First-principles data

pristine W(110), MoF6 adsorbed on a full inhibitor layer of ethanol (bound by EtOH → C2H5O* + ½ H2; 6.7 per nm²), 10 Pa gas pressure, 1.48 nm² cell; transition-state theory on rev-vdW-DF2//r²SCAN+rVV10 (remark: not checked against measurements; it binds more strongly between the inhibitors; the adsorbed precursor is ionized, so this holds only at about one per cell; with estimated vibrations); log10 θ_mol,eq (fractional, non-reactive) at 400 °C -0.5
amorphous HfO2 with 6.7 OH per nm², tris(methylcyclopentadienyl)yttrium adsorbed on a full inhibitor layer of butanethiol (bound by BuSH + OH* → C4H9S* + H2O; 3.3 per nm²), 1.19 nm² cell, gas at 10 Pa; transition-state theory on ωB97M-V//r²SCAN+rVV10 (remark: not checked against measurements; crowded by its periodic images; one patch of a glass that a learned potential made; with estimated vibrations); log10 θ_mol,eq (fractional, non-reactive) at 250 °C -4.5
amorphous WO3 slab with a surface OH density of 4.1 per nm², modeling the native oxide on tungsten, tricarbonyl(trimethylenemethane)ruthenium adsorbed on a full inhibitor layer of 3-hexyne (bound by hexyne + H* → C6H11*; 2.7 per nm²), less one molecule per cell,, 10 Pa gas pressure, 1.46 nm² cell; transition-state theory on optB88-vdW//r²SCAN+rVV10 (remark: not checked against measurements; one patch of a glass that a learned potential made; with estimated vibrations); log10 θ_mol,eq (fractional, non-reactive) at 250 °C -5.8
bare TiN(100) surface, tricarbonyl(trimethylenemethane)ruthenium adsorbed on a full inhibitor layer of dichlorodimethylsilane (bound by SiMe2Cl2 → SiC2H6Cl* + Cl*; 1.7 per nm²), 10 Pa gas pressure, 1.78 nm² cell; transition-state theory on rev-vdW-DF2//r²SCAN+rVV10 (remark: not checked against measurements; its electronic state is in doubt; with estimated vibrations); log10 θ_mol,eq (fractional, non-reactive) at 250 °C -4.7
hydroxylated ZrO2(-111) in the monoclinic phase, with 4.5 bridging OH/nm², H2O adsorbed on a full inhibitor layer of ethanol (bound by EtOH + OH* → C2H5O* + H2O; 4.5 per nm²), 10 Pa gas pressure, 1.33 nm² cell; transition-state theory on HSE06-D3(BJ)//r²SCAN+rVV10 (remark: r2SCAN+rVV10 missed its lab check on layers' densities and losses); log10 θ_mol,eq (fractional, non-reactive) at 250 °C -1.6
pristine Ir(111), tricarbonyl(trimethylenemethane)ruthenium adsorbed on a full inhibitor layer of (dimethylamino)trimethylsilane (bound by SiMe3(NMe2) → SiC5H14N* + ½ H2; 1.9 per nm²), 10 Pa gas pressure, 1.59 nm² cell; transition-state theory on rev-vdW-DF2//r²SCAN+rVV10 (remark: not checked against measurements; it binds more strongly between the inhibitors; rates may be too high at low temperature; with estimated vibrations); log10 θ_mol,eq (fractional, non-reactive) at 250 °C -9.4
SiOCH, modeled as methylated amorphous SiO2 with 2.8 Si-CH3 and 1.4 OH per nm², bis(acetylacetonato)dicarbonylruthenium adsorbed on a full inhibitor layer of acetic acid (bound by AcOH + OH* → C2H3O2* + H2O; 0.7 per nm²), 10 Pa gas pressure, 1.45 nm² cell; transition-state theory on optB88-vdW//r²SCAN+rVV10 (remark: not checked against measurements; crowded by its periodic images; one patch of a glass that a learned potential made; the slab may have a lower form; with estimated vibrations); log10 θ_mol,eq (fractional, non-reactive) at 250 °C -3.3
θ-TaN(0001), with a full layer of NH in the places of the next N, bis(ethylcyclopentadienyl)ruthenium adsorbed, 0.89 nm² cell, gas at 10 Pa; transition-state theory on rev-vdW-DF2//r²SCAN+rVV10 (remark: not checked against measurements; a structure isn't fully relaxed; crowded by its periodic images; its electronic state is in doubt); log10 θ_mol,eq (fractional, non-reactive) at 250 °C -5.9
pristine Co(0001), H2 adsorbed on a full inhibitor layer of acetic acid (bound by AcOH → C2H3O2* + ½ H2; 6.8 per nm²), 10 Pa gas pressure, 1.47 nm² cell; transition-state theory on optB88-vdW//r²SCAN+rVV10 (remark: r2SCAN+rVV10 missed its lab check on layers' densities and losses; includes a rearrangement of the surface); log10 θ_mol,eq (fractional, non-reactive) at 250 °C -12.5
O-MoO2Br*-bearing amorphous TiO2 surface with 4.1 OH per nm², made by O-H* + MoO2Br2 → O-MoO2Br* + HBr, H2 adsorbed, 10 Pa gas pressure, 1.46 nm² cell; transition-state theory on r²SCAN+rVV10 (remark: not checked against measurements; one patch of a glass that a learned potential made; the precursor's own reaction is doubtful); log10 θ_mol,eq (fractional, non-reactive) at 250 °C -7.3
pristine Ru(0001), methanesulfonic acid adsorbed, 10 Pa gas pressure, 1.01 nm² cell; transition-state theory on rev-vdW-DF2//r²SCAN+rVV10 (remark: this method missed its lab check on desorption; a lower, reacted state exists); log10 θ_mol,eq (fractional, non-reactive) at 250 °C -4.9
amorphous Si3N4 with 4.3×10¹⁴ cm⁻² NH2 and 4.3×10¹⁴ cm⁻² NH, HfCl4 adsorbed on a full inhibitor layer of phenol (bound by phenol → C6H5O* + H*; 1.7 per nm²), 10 Pa gas pressure, 1.16 nm² cell; transition-state theory on rev-vdW-DF2//r²SCAN+rVV10 (remark: not checked against measurements; one patch of a glass that a learned potential made; the slab has a lower form; with estimated vibrations); log10 θ_mol,eq (fractional, non-reactive) at 250 °C 0.0
pristine Cu(111), TiBr4 adsorbed on a full inhibitor layer of butanethiol (bound by BuSH → C4H9S* + ½ H2; 6.1 per nm²), less one molecule per cell,, 10 Pa gas pressure, 1.48 nm² cell; transition-state theory on r²SCAN+rVV10 (remark: not checked against measurements; with estimated vibrations); log10 θ_mol,eq (fractional, non-reactive) at 400 °C -7.4
amorphous MoO3 with an OH density of 4.1 nm⁻², as a model of native Mo oxide, (1,3-cyclohexadiene)(p-cymene)ruthenium adsorbed, 10 Pa gas pressure, 1.46 nm² cell; transition-state theory on optB88-vdW//r²SCAN+rVV10 (remark: not checked against measurements; one patch of a glass that a learned potential made); log10 θ_mol,eq (fractional, non-reactive) at 250 °C 0.0
Ge(100)-(2×1), with one H on each dimer atom, HfCl4 adsorbed, 1.28 nm² cell, gas at 10 Pa; transition-state theory on r²SCAN+rVV10 (remark: not checked against measurements); log10 θ_mol,eq (fractional, non-reactive) at 250 °C -7.8
bare tetragonal W2N(001), of the β-Mo2N type, bis(ethylcyclopentadienyl)ruthenium adsorbed on a full inhibitor layer of (dimethylamino)trimethylsilane (bound by SiMe3(NMe2) → SiC5H14N* + ½ H2; 2.0 per nm²), 1.46 nm² cell, gas at 10 Pa; transition-state theory on r²SCAN+rVV10 (remark: not checked against measurements; its electronic state is in doubt; the slab has a lower form; with estimated vibrations); log10 θ_mol,eq (fractional, non-reactive) at 250 °C -5.0